Simulation summary

With PBE0-D3(BJ) on r2SCAN+rVV10 geometries, we obtain for the reaction In-O + H2 → In-H + H-O of one molecule with one In-O bond in amorphous-phase InGaZnO4 (minimum from a search over such bonds) (remark: the same calculation in r2SCAN+rVV10 missed its lab check on reaction energies; a learned potential made the glass; the search is unsure in glasses with a metal; reducing the cations instead may be far more favourable; may be too high, as the bonds picked for it gave no value; includes a lasting rearrangement of the glass) a reaction energy (from the free gas and the empty glass, negative if favourable) of -0.14 eV. Calculations on the etch step (*O)3SiF + HF(g) → (*O)2SiF2 + *OH (HF breaking the Si-O back bond; biaxially strained by -4%) on α-cristobalite SiO2(101) surface with 4.9 single silanols/nm² (1.50 nm² slab model) with r2SCAN+rVV10 (remark: charges from the smooth valence density) yield a total Bader charge of the atoms that came from the gas (at the transition state) of -0.10 e and a total Bader charge of the atoms that came from the gas (with the products adsorbed) of -0.14 e.